Simulation summary

At the r2SCAN+SOC level, the (1 0 0) face of tetragonal CaFePN (#129) (3.6 Å film) shows a magnetic moment per atom of 0.5 μB per atom.